First-principles data

Within HSE06+D3, tetragonal In2SnTe (I-42d, No. 122) is found to have a ΔHf of -0.13 eV/atom.

tetragonal BaNi2Ge2 (I4/mmm, No. 139) was studied in r2SCAN meta-GGA, where its net spin moment equals 0.00 Bohr magnetons per atom.